At the r2SCAN ΔSCF on r2SCAN+rVV10 geometries level, a surface Rh atom (bonded to 9 Rh, and to P of the adsorbate; 0.1 Å above the adsorbate-free surface's top heavy atom) beside intact adsorbed PCl3 on clean Rh(111) (adsorbed at an areal density of 1.01/nm²) (remark: its lab check passed, but had no case like this; at best metastable, as a reacted form is lower) shows a binding energy of the Rh 3d5/2 photoemission line (zero at the Fermi level, calibrated using one measured line) of 307.50 eV, a Rh 3d5/2 chemical shift referenced to the substrate's own Rh 3d5/2 line of 0.29 eV, an initial-state contribution to the Rh 3d5/2 core-level shift relative to the substrate peak of -0.04 eV and a screening component of the substrate-referenced rhodium 3d5/2 binding-energy shift of 0.33 eV.